Computed values

HSE06-D3(BJ)//r2SCAN+rVV10 gives the reaction C11H19O2* + H2O → Hthd + OH* at a full inhibitor layer of 2,2,6,6-tetramethyl-3,5-heptanedione (enol) (bound by Hthd + NH2* → C11H19O2* + NH3; 1.7 per nm²) on amorphous Si3N4, surface groups: 4.3 NH2/nm² + 4.3 NH/nm² (1.16 nm² surface unit cell) (remark: r2SCAN+rVV10 missed its lab check on layers' densities and losses; its edge-sharing tetrahedra may be unusually reactive; one patch of a glass that a learned potential made; the slab has a lower form) a transition-state energy (relative to the separated reactants) of 0.66 eV and a reaction energy (from the separated reactants to the separated products) of 0.18 eV.

RPBE//r2SCAN+rVV10 predicts that the reaction CoCp2 → Co(C5H5)* + C5H5* (CoCp2 = bis(cyclopentadienyl)cobalt) on clean molybdenum (110) surface (1.12 nm² surface unit cell) (remark: not checked against measurements) has a reaction energy (from the separated reactants to the adsorbed products) of -2.84 eV.

transition-state theory on optB88-vdW//r2SCAN+rVV10 gives dicarbonyl(cyclopentadienyl)(ethyl)ruthenium adsorbed on a full inhibitor layer of acetic acid (bound by AcOH → C2H3O2* + ½ H2; 5.6 per nm²) on bare TiN(100) surface (1.78 nm² slab cell, gas phase at 10 Pa) (remark: not checked against measurements; with estimated vibrations) a log10 of the equilibrium fractional coverage by the intact molecule, ignoring reactions (250 °C) of -9.2.

transition-state theory on optB88-vdW//r2SCAN+rVV10 gives methoxo(methyl)bis(methylcyclopentadienyl)hafnium adsorbed on amorphous Si2N2O slab bearing NH2 (1.7 nm⁻²), OH (3.4 nm⁻²) and NH (3.4 nm⁻²) (1.18 nm² surface unit cell) (remark: not checked against measurements; one patch of a glass that a learned potential made; the slab has a lower form) a Arrhenius activation energy of molecular desorption (250 °C) of 1.27 eV, a log10 of the rate constant of molecular desorption in s⁻¹ (150 °C) of 3.7, a log10 of the rate constant of molecular desorption in s⁻¹ (250 °C) of 6.6, a log10 of the rate constant of molecular desorption in s⁻¹ (350 °C) of 8.6 and a log10 of the rate constant of molecular desorption in s⁻¹ (450 °C) of 10.0.

transition-state theory on r2SCAN+rVV10 gives the reaction [C2H3O2]* + Ru(acac)2(CO)2 → [C2H3O2]Ru(acac)2(CO)* + CO (Ru(acac)2(CO)2 = bis(acetylacetonato)dicarbonylruthenium) at a full inhibitor layer of acetic acid (bound by AcOH → C2H3O2* + ½ H2; 7.6 per nm²), less one molecule per cell, on clean ruthenium (0001) surface (1.57 nm² slab cell, gas phase at 10 Pa) (remark: not checked against measurements; an unconfirmed saddle; the separated products may be too high; the top may be a constrained point on the way into the layer; with estimated vibrations) a log10 of the net rate per site in s⁻¹, ignoring competing reactions (150 °C) of -28.1, a log10 of the net rate per site in s⁻¹, ignoring competing reactions (250 °C) of -23.4 and a log10 of the net rate per site in s⁻¹, ignoring competing reactions (350 °C) of -20.2.

transition-state theory on optB88-vdW//r2SCAN+rVV10 predicts that the reaction O-H* + MoO2Cl2 → O-MoO2Cl* + HCl at a full inhibitor layer of bis(dimethylamino)dimethylsilane (bound by SiMe2(NMe2)2 + H* → SiC4H12N* + C2H7N; 1.7 per nm²) on amorphous HfO2 with 6.7 OH/nm² (1.19 nm² slab cell, gas phase at 10 Pa) (remark: not checked against measurements; a structure isn't fully relaxed; from a constrained structure, not a true saddle; one patch of a glass that a learned potential made; with estimated vibrations) has a Arrhenius activation energy of the reaction from the adsorbed state (400 °C) of 0.76 eV, a log10 of the rate constant of the reaction from the adsorbed state in s⁻¹ (400 °C) of 7.5, a log10 of the reverse rate constant in s⁻¹ (400 °C) of 12.4 and a log10 of the reaction probability per collision (400 °C) of 0.0.

transition-state theory on optB88-vdW//r2SCAN+rVV10 gives the reaction [C4H9S]* + CoCp(CO)2 → C5H5* + [C4H9S]Co(CO)2 (CoCp(CO)2 = dicarbonyl(cyclopentadienyl)cobalt) at a full inhibitor layer of butanethiol (bound by BuSH → C4H9S* + ½ H2; 6.1 per nm²) on bare Cu(111) (1.48 nm² cell, gas at 10 Pa) (remark: not checked against measurements; an inhibitor lifts off the surface, over an unknown barrier; from a constrained structure, not a true saddle; its electronic state is in doubt; with estimated vibrations) a Arrhenius activation energy of the reaction from the adsorbed state (250 °C) of 3.56 eV, a log10 of the rate constant of the reaction from the adsorbed state in s⁻¹ (250 °C) of -21.7 and a log10 of the reaction probability per collision (250 °C) of -34.9.

rev-vdW-DF2//r2SCAN+rVV10 gives the reaction HfCl4 → HfCl3* + Cl* at a full inhibitor layer of aniline (bound by aniline → C6H6N* + ½ H2; 3.5 per nm²) on W(110), with half a layer of O in threefold hollows (2×1) (1.70 nm² cell) (remark: not checked against measurements) a reaction energy (from the separated reactants to the adsorbed products) of 0.84 eV.

r2SCAN+rVV10 predicts that tricarbonyl(trimethylenemethane)ruthenium adsorbed on H-terminated Ge(100)-(2×1), one H per surface dimer atom (1.28 nm² surface unit cell) has a change in the cell's dipole moment on adsorption (positive if its positive end points outward) of 0.29 e Å, a zero-point correction to the adsorption energy of 0.01 eV and a harmonic entropy of adsorption (250 °C, 1 bar) of -171 J/(mol K).

optB88-vdW//r2SCAN+rVV10 predicts that the reaction Ru(dmbd)(CO)3 → Ru(dmbd)(CO)2* + CO (Ru(dmbd)(CO)3 = tricarbonyl(2,3-dimethylbutadiene)ruthenium) on hydrogen-terminated silicon (110) surface with one H atom on each topmost Si (1.25 nm² surface unit cell) (remark: r2SCAN+rVV10 missed its lab check on barriers) has an activation barrier (from the adsorbed state) of 1.53 eV and a transition-state energy (relative to the separated reactants) of 0.90 eV.

HSE06-D3(BJ)//r2SCAN+rVV10 gives H2 adsorbed on wurtzite CoO(0001) with 5.7 bridging OH per nm² (a model of cobalt's native oxide), carrying the product of Ru(dmbd)(CO)3 → Ru(dmbd)(CO)2* + CO (1.40 nm² surface unit cell) (remark: not checked against measurements) a molecular adsorption energy (negative if bound) of -0.13 eV.

r2SCAN+rVV10 gives the reaction C3H9OSi* + H2O → C3H10OSi + OH* at a full inhibitor layer of (dimethylamino)trimethylsilane (bound by SiMe3(NMe2) + H* → SiC3H9* + C2H7N; 2.5 per nm²) on disordered RuO2 layer on Ru(0001), with 3.8 OH per nm² (a model of ruthenium's native oxide) (1.57 nm² surface unit cell) (remark: this method missed its lab check on layers' densities and losses; a higher saddle may lie on the way; one patch of a glass that a learned potential made) an activation barrier (from the adsorbed state) of 1.21 eV and a transition-state energy (relative to the separated reactants) of 0.25 eV.

optB88-vdW//r2SCAN+rVV10 predicts that the reaction C2F3O2* + H2 → CF3COOH + H* at a full inhibitor layer of CF3COOH (bound by CF3COOH + OH* → C2O2F3* + H2O; 3.4 per nm²) on amorphous SiO2 with 4.1 OH per nm² (1.45 nm² cell) (remark: r2SCAN+rVV10 missed its lab check on layers' densities and losses; one patch of a glass that a learned potential made; the slab has a lower form) has an activation barrier (from the adsorbed state) of 1.97 eV, a transition-state energy (relative to the separated reactants) of 1.80 eV, a reaction energy (from the separated reactants to the adsorbed products) of 0.56 eV, a reaction energy (from the separated reactants to the separated products) of 1.10 eV and a desorption energy of the gaseous product of 0.53 eV.

r2SCAN+rVV10 gives the reaction Ru(tmm)(CO)3 → Ru(tmm)(CO)2* + CO (Ru(tmm)(CO)3 = tricarbonyl(trimethylenemethane)ruthenium) at a full inhibitor layer of (dimethylamino)trimethylsilane (bound by SiMe3(NMe2) + H* → SiC3H9* + C2H7N; 2.8 per nm²) on hydroxylated wurtzite ZnO(0001), with 5.6 bridging OH per nm² (1.44 nm² cell) (remark: not checked against measurements; a structure isn't fully relaxed; from a constrained structure, not a true saddle; the polar slab has an unscreened field) a transition-state energy (relative to the separated reactants) of 2.90 eV, an activation barrier (from the adsorbed state) of 3.28 eV and a shift of the transition-state energy by the inhibitor (inhibited less uninhibited surface, each at its best site) of 2.38 eV.

HSE06-D3(BJ)//r2SCAN+rVV10 predicts that tricarbonyl(trimethylenemethane)ruthenium adsorbed on a full inhibitor layer of aniline (bound by aniline + OH* → C6H6N* + H2O; 2.7 per nm²), less one molecule per cell, on model native oxide of Mo: a-MoO3, 4.1 OH nm⁻² (1.46 nm² surface unit cell) (remark: not checked against measurements; one patch of a glass that a learned potential made) has a molecular adsorption energy (negative if bound) of -1.09 eV.

optB88-vdW//r2SCAN+rVV10 predicts that H2 adsorbed on amorphous WO3 with 4.1 OH per nm² (a model of tungsten's native oxide), carrying the product of O-H* + Ru(acac)3 → O-Ru(acac)2* + Hacac (1.46 nm² surface unit cell) (remark: not checked against measurements; one patch of a glass that a learned potential made; the precursor's own reaction is doubtful) has a molecular adsorption energy (negative if bound) of -0.12 eV.